Calculated properties

With r²SCAN+rVV10, we obtain for orthorhombic Ag$_{2}$GeSe$_{2}$S (Cmc2$_{1}$) an energy above hull of 31 meV/atom, a cohesive energy of 3.37 eV/atom and a density of 5.54 g/cm³.
Calculations on cubic Y$_{3}$SnC (Pm$\bar{3}$m) with r2SCAN yield an electron phonon coupling lambda of 0.27, a three lowest branches share of lambda of 18 %, a superconducting temperature of 0.00 K, a superconducting temperature anisotropic of 0.00 K, a Sommerfeld coefficient with phonon enhancement of 6.6 mJ/(K² mol of formula units) and a states of both spins at Fermi level of 0.44 per eV per atom.
Calculations on holes in the valence band of orthorhombic Ca$_{2}$ZnBi$_{2}$ (Cmc2$_{1}$) with r²SCAN+SOC (remark: The undoped crystal's own electrons and holes change the coefficient by 10 μV/K or more up to 10¹⁹ per cm³ at 300 K, up to 10²⁰ at 600 K and up to 10²⁰ at 900 K, and the second set's often at heavier doping and lower temperature too. Those values, of which some even have their sign reversed, hang on the overlap, and on giving electrons and holes the same relaxation time. r2SCAN can close a real gap. HSE06 gives these bands no gap) yield a Seebeck coefficient at 900 K (doping 1e+18 per cm³) of -20 μV/K, a Seebeck coefficient at 900 K (doping 1e+19 per cm³) of -13 μV/K, a Seebeck coefficient at 900 K (doping 1e+20 per cm³) of 50 μV/K and a Seebeck coefficient at 900 K (doping 1e+21 per cm³) of 46 μV/K.
With r2SCAN, we obtain for BiCu2F6 (C2/m) a mean on site force constant (Bi) of 157 N/m, a mean on site force constant (Cu) of 132 N/m and a mean on site force constant (F) of 73 N/m.
With r2SCAN, we obtain for triclinic Sm$_{3}$(BO$_{3}$)S$_{3}$ (P$\bar{1}$) a formation energy of -2.88 eV per atom.
With r²SCAN+SOC, we obtain for holes in WO3 (P-421m) a highest power factor over relaxation time (300 K) of 16 ×10¹⁰ W/(m K² s), a highest power factor over relaxation time (600 K) of 42 ×10¹⁰ W/(m K² s) and a highest power factor over relaxation time (900 K) of 73 ×10¹⁰ W/(m K² s).
With r2SCAN, we obtain for olivine-type NaErGeO$_{4}$ a strongest infrared line of 649 cm-1, a strongest infrared line's intensity of 534 km/mol, a total infrared intensity of 3930 km/mol and a highest polar longitudinal frequency of 861 cm-1.
Calculations on orthorhombic MnGaSe$_{3}$ (Pnma) with r2SCAN yield a highest phonon frequency of 270 cm-1, a mean phonon frequency of 149 cm-1, a Debye temperature of the mean phonon frequency of 287 K, a widest phonon gap of 21 cm-1, a zero point energy of 27.8 meV/atom and an isochoric specific heat at 298 K of 0.327 J/(g K).
Calculations on holes in the valence band of pseudo-orthorhombic CAS2 with HSE06+SOC (remark: The holes are so heavy that they may hop rather than move in bands, which the calculation assumes) yield a Seebeck coefficient at 300 K (doping 1e+18 per cm³) of 689 μV/K, a Seebeck coefficient at 300 K (doping 1e+19 per cm³) of 491 μV/K, a Seebeck coefficient at 300 K (doping 1e+20 per cm³) of 294 μV/K and a Seebeck coefficient at 300 K (doping 1e+21 per cm³) of 107 μV/K.
With r2SCAN, we obtain for orthorhombic Fe$_{5}$B$_{2}$ (Cmmm) a rms displacement along one axis at 298 K (Fe) of 0.058 Å and a rms displacement along one axis at 298 K (B) of 0.064 Å.
Calculations on monoclinic BaAgAuGeSe$_{4}$ (C2) (at 300 K) with r²SCAN+rVV10 yield a lattice thermal conductivity within one 100 nm grain (a) of 0.59 W/(m K), a lattice thermal conductivity within one 100 nm grain (b) of 0.49 W/(m K) and a lattice thermal conductivity within one 100 nm grain (c) of 0.79 W/(m K).
With HSE06, we obtain for monoclinic CuFe$_{2}$F$_{8}$·2H$_{2}$O (C2/c) an electronic permittivity of 2.39, a refractive index of 1.55, a birefringence of 0.020, a reflectance below the gap of 0.046 and an electronic polarisability of 13.9 Å³ per formula unit.
Calculations on tetragonal BaPdSn$_{3}$ (I4mm) with r2SCAN yield a rms displacement along one axis at 298 K (Ba) of 0.106 Å, a rms displacement along one axis at 298 K (Pd) of 0.097 Å and a rms displacement along one axis at 298 K (Sn) of 0.100 Å.
Calculations on orthorhombic AgInSeS (I2$_{1}$2$_{1}$2$_{1}$) with r²SCAN+SOC (remark: The undoped crystal's own electrons and holes change the coefficient by 10 μV/K or more up to 10¹⁸ per cm³ at 600 K and up to 10¹⁹ at 900 K, and the second set's often at heavier doping and lower temperature too. Those values, of which some even have their sign reversed, hang on the gap, and on giving electrons and holes the same relaxation time. r2SCAN usually makes a gap too narrow. HSE06 gives these bands a gap of 1.23 eV) yield a undoped Seebeck coefficient (600 K) of -424 μV/K and a undoped Seebeck coefficient (900 K) of -292 μV/K.
With r2SCAN, we obtain for tetragonal BaAgSeF (P4/nmm) a static dielectric constant of 14.1.
With r²SCAN+rVV10, we obtain for CrSnSe3 (P21/m) (at 600 K) (remark: metallic, and in good metals electrons carry most of the heat; the lattice part leaves out scattering by electrons, so may be too high) a lattice thermal conductivity of 1.8 W/(m K), an isotopically pure lattice thermal conductivity of 1.9 W/(m K), a lattice thermal conductivity in 100 nm grains of 1.4 W/(m K), a lattice thermal diffusivity of 1.1 mm²/s, an isochoric heat capacity of 1.75 MJ/(m³ K) and a heat capacity weighted anharmonic linewidth percent of frequency of 3.2.
With r²SCAN+rVV10 and HSE06, we obtain for rhombohedral CrSnS$_{3}$ (R$\bar{3}$) a strongest infrared line of 307 cm-1, a strongest infrared line's intensity of 687 km/mol, a total infrared intensity of 1816 km/mol and a highest polar longitudinal frequency of 359 cm-1.
With r2SCAN, we obtain for CaO2 (Pna21) an elastic constant (C11) of 165 GPa, an elastic constant (C12) of 66.1 GPa, an elastic constant (C13) of 74.5 GPa, an elastic constant (C22) of 166 GPa, an elastic constant (C23) of 71.7 GPa and an elastic constant (C33) of 155 GPa.
Calculations on Sr4Bi2O (P21/m) with HSE06+SOC yield a undoped Seebeck coefficient with scattering by density of states (300 K) of -247 μV/K, a undoped Seebeck coefficient with scattering by density of states (600 K) of -140 μV/K and a undoped Seebeck coefficient with scattering by density of states (900 K) of -100 μV/K.
With r²SCAN+SOC, we obtain for holes in the valence band of hexagonal BaCdGe (P6$_{3}$/mmc) (remark: The undoped crystal's own electrons and holes change the coefficient by 10 μV/K or more up to 10²⁰ per cm³ at 300 K, up to 10²⁰ at 600 K and up to 10²⁰ at 900 K, and the second set's often at heavier doping and lower temperature too. Those values, of which some even have their sign reversed, hang on the overlap, and on giving electrons and holes the same relaxation time. r2SCAN can close a real gap. HSE06 gives these bands no gap) a highest power factor over relaxation time (300 K) of 2.1 ×10¹⁰ W/(m K² s), a highest power factor over relaxation time (600 K) of 6.0 ×10¹⁰ W/(m K² s) and a highest power factor over relaxation time (900 K) of 16 ×10¹⁰ W/(m K² s).
Calculations on conduction electrons in monoclinic BaAgVS$_{4}$ (P2$_{1}$/m) with r²SCAN+SOC (remark: The undoped crystal's own electrons and holes change the coefficient by 10 μV/K or more up to 10¹⁸ per cm³ at 900 K, and the second set's often at heavier doping and lower temperature too. Those values hang on the gap, and on giving electrons and holes the same relaxation time. r2SCAN usually makes a gap too narrow. HSE06 gives these bands a gap of 1.83 eV) yield a Seebeck coefficient at 900 K (doping 1e+18 per cm³) of -448 μV/K, a Seebeck coefficient at 900 K (doping 1e+19 per cm³) of -546 μV/K, a Seebeck coefficient at 900 K (doping 1e+20 per cm³) of -354 μV/K and a Seebeck coefficient at 900 K (doping 1e+21 per cm³) of -171 μV/K.
With r²SCAN+rVV10, we obtain for rhombohedral Bi$_{2}$TeS$_{2}$ (R3m) a highest phonon frequency of 250 cm-1, a highest longitudinal phonon frequency at gamma of 245 cm-1, a mean phonon frequency of 121 cm-1, a Debye temperature of the mean phonon frequency of 232 K, a widest phonon gap of 0 cm-1 and a zero point energy of 22.5 meV/atom.
With r²SCAN+U, we obtain for rhombohedral MgMn(CO$_{3}$)$_{2}$ (R$\bar{3}$) a magnetic moment of 0.00 μB per atom.
Calculations on conduction electrons in monoclinic Ca$_{2}$Ir$_{2}$Si (C2/c) with r²SCAN+SOC (remark: The undoped crystal's own electrons and holes change the coefficient by 10 μV/K or more up to 10²¹ per cm³ at 300 K, up to 10²¹ at 600 K and up to 10²¹ at 900 K, and the second set's often at heavier doping and lower temperature too. Those values hang on the overlap, and on giving electrons and holes the same relaxation time. HSE06 gives these bands no gap) yield a Seebeck coefficient at 600 K (doping 1e+18 per cm³) of -16 μV/K, a Seebeck coefficient at 600 K (doping 1e+19 per cm³) of -16 μV/K, a Seebeck coefficient at 600 K (doping 1e+20 per cm³) of -16 μV/K and a Seebeck coefficient at 600 K (doping 1e+21 per cm³) of -12 μV/K.